Cu3VSeS3 (space group R3m, no. 160) was studied in PBEsol, where its mean electron effective mass equals 1.60 electron masses.

Within PBEsol, ordered Sc0.4In0.4Al0.2N (space group C2/m, no. 12) is found to have a mean electron effective mass of 0.51 electron masses.